{"compound": "amorphous InGaZnO4 (a-InGaZnO4)", "system": "Ga atom (bonded to 5 O; 2.93 Å from the defect) at interstitial H (charge -1; as H on metal; nearest metals Zn at 1.7 Å, Ga at 1.8 Å, Zn at 2.7 Å, Ga at 2.9 Å and Zn at 3.0 Å)", "method": "HSE06 on r2SCAN geometries", "remark": "such values missed their lab check; a learned potential made the glass; usually not the lowest form at this charge", "⁷¹Ga QCC (C_Q) [MHz]": 16.7}